Calculations on cubic titanium disulfide in Fd-3m (6 GPa) with DFT (PBE) (remark: without LO-TO splitting) yield a highest optical phonon frequency at Γ of 400 cm-1.